GW (G0W0 from PBEsol) gives zinc telluride a theoretical band gap of 2.23 eV. Experiment gives it a band gap of 2.26 eV (cubic, 300 K).